Simulation summary

According to HSE06 hybrid DFT, Ba3Sr3S2Se4 [C2] has an energy of formation of -2.27 eV per atom.

At the r2SCAN meta-GGA level, WFe3 [Pm-3m] shows a lowest optical phonon at the zone centre (negative if imaginary) of 163.2 cm⁻¹.